Q: What does r²SCAN give for Ni1 Sc1 Zn1 Zr1 in F-43m?
A: The position of the reflectivity dip is 620 nm and the minimum reflectance of the dip is 38 %.

Task: estimate the r²SCAN result for Mo1 Nb8 Ti2 in C2/m.
Answer: lightness in the CIE L*a*b* color space 79, CIELAB red-green coordinate a* 2, b* coordinate in CIELAB colour space 0.00 and chroma C* 2

Q: What does r²SCAN give for Y2ScCu4Ge4 in Immm?
A: The atomic volume is 16.9 Å^3/atom.

Task: estimate the r2SCAN+rVV10 result for CaIn2Te4 in Cccm.
Answer: ∂Eg/∂p -43.0 meV/GPa, theoretical derivative of the band gap with respect to ln V 1.24 eV and bulk modulus B 28.8 GPa

Task: estimate the r²SCAN result for RhPt3Ga in Cmcm.
Answer: shortest Pt–Ga bond length 2.63 angstrom and shortest Rh–Pt bond length 2.69 angstrom

Q: What does r2SCAN+U+rVV10 give for MoSe2Cl12 in Fdd2?
A: The site-averaged Mo spin moment (incl. induced contributions) is 2 μB.

Q: What does r2SCAN+rVV10 shifted to the HSE06 gap give for C8H5ClN2O6 in P-1?
A: The threshold energy for direct absorption of 1 per micrometer is 3.89 eV, the theoretical excess of the optical onset over the energy gap is 0.02 eV, the threshold energy for direct absorption of 10 per micrometer is 3.96 eV, the direct absorption coefficient at 589 nm is 0.00 per μm and the ideal PCE at 0.5 μm absorber thickness (direct transitions only) is 0.1 %.

Q: What does r²SCAN give for Au4 Ca1 Ga2 Zn1 in R-3m?
A: The Au 5d orbital occupancy per atom is 9.7, the EF-referenced center of mass of the occupied Au 5d partial DOS is -4.94 eV, the Zn 3d orbital occupancy per atom is 10, the EF-referenced center of mass of the occupied Zn 3d partial DOS is -7.89 eV, the Ga 4s orbital occupancy per atom is 1.5 and the EF-referenced center of mass of the occupied Ga 4s partial DOS is -6.34 eV.

Q: What does r²SCAN give for hcp Au?
A: The real part of the dielectric function at 633 nm is -8.4 and the imaginary part of the dielectric function at 633 nm is 3.1.

Task: estimate the r²SCAN result for Hg1 Ir2 Lu3 in P4/mmm.
Answer: magnitude of the spin contribution to the iridium magnetic moment in the presence of SOC 0.17 μB

Q: What does r2SCAN+rVV10 shifted to the HSE06 gap give for K3 S8 Ti1 Y3 in R-3m?
A: The static refractive index n(0) is 2.28, the optical dielectric constant is 5.19, the index of refraction at 589 nm is 2.52, the Δn (long-wavelength limit) is 0.193, the birefringence value (Δn) at λ = 589 nm is 0.329 and the threshold energy for direct absorption of 1 per micrometer is 2.37 eV.

Task: estimate the r2SCAN+rVV10 result for Bi2 Ca1 Cu2 O4 Se2 in I4/mmm.
Answer: intraband plasma frequency 2.65 eV, rms electron group velocity at EF 3.16 ×10⁵ m/s, bulk resistivity × electron mean free path 24.2 ×10⁻¹⁶ Ω m², smallest intraband plasma frequency 1.23 eV, largest intraband plasma frequency 3.13 eV and product of bulk resistivity and mean free path (ρ0λ) along the optimal axis 18.1 ×10⁻¹⁶ Ω m²

Q: What does r²SCAN give for Au1 Co1 Zn6 in P4/mmm?
A: The intraband plasma frequency is 4.87 eV, the rms electron group velocity at EF is 7.53 ×10⁵ m/s, the bulk resistivity × electron mean free path is 17.9 ×10⁻¹⁶ Ω m², the smallest intraband plasma frequency is 2.71 eV, the largest intraband plasma frequency is 5.65 eV and the product of bulk resistivity and mean free path (ρ0λ) along the optimal axis is 14.0 ×10⁻¹⁶ Ω m².

Task: estimate the r2SCAN+rVV10 result for C30H40Br2O2S2 in P-1.
Answer: E(VB) − E(VB−1) 0.47 eV

Task: estimate the r²SCAN result for Ag2ZnF8 in P4/mcc.
Answer: principal component of the electric field gradient at the zinc site 0.89 ×10²¹ V/m², Zn quadrupolar asymmetry parameter ηQ 0.00, Zn quadrupolar coupling magnitude 2.63 MHz, highest zero-field quadrupole resonance frequency of the Zn nuclei 0.788 MHz, principal component of the electric field gradient at the silver site -21.8 ×10²¹ V/m² and Ag quadrupolar asymmetry parameter ηQ 0.13

Q: What does HSE give for CsKRuO4 in P21/m?
A: The theoretical energy gap is 2.69 eV.